Simulation summary

When K2SBr5Cl (I4mm) is calculated with TPSS (remark: doubtful: it includes the strain energy of another functional's geometry), the alloy formation enthalpy from the Fm$\bar{3}$m parent compounds K$_2$SCl$_6$ and K$_2$SBr$_6$ is 2.714 meV per atom.